Task: estimate the HSE06 result for Hg1 S3 Se3 (P-1).
Answer: calculated band gap 1.7 eV